Calculated properties

Calculations on the (010) surface plane of GaCdSbTe (Pmn2₁) (against: TiO2) with band alignment (HSE06, as a correction to r2SCAN+rVV10) yield an electron barrier height Φ_e from rutile-phase TiO₂ at the lowest-energy face calculated with HSE06 of 1.27 eV, a VBO relative to rutile TiO₂ (HSE06, positive for a VBM below that of the rutile) of -3.42 eV and a HSE06 minimum band offset relative to rutile TiO₂ of -3.42 eV.